Computed values

compound, system, method, remark, result
reaction CH₃CH₂I* → CH₃CHI* + H* on Ru(0001) precovered with 1.3 hfac per nm², "1.59 nm² cell, hfac: hexafluoroacetylacetonate", optB88-vdW//rev-vdW-DF2, "the same calculation in rev-vdW-DF2 missed its lab check on clean surfaces' barriers; only an estimate, as no saddle converged; further bonds break past the saddle", reaction barrier measured from the adsorbed reactant 0.69 eV; reverse reaction barrier with respect to separately adsorbed products 0.80 eV
"H transfer to the surface, BH₂OC(CH₃)(CHC(CH₃)(O))* → BHOC(CH₃)(CHC(CH₃)(O))* + H*, on Ir(111)", -, rev-vdW-DF2, "this method missed its lab check; a lower, chelated state may have been missed; the barrier may be far too high, as the path may not begin at the reactant's lowest pose; an earlier saddle may be higher", reaction barrier measured from the adsorbed reactant 0.33 eV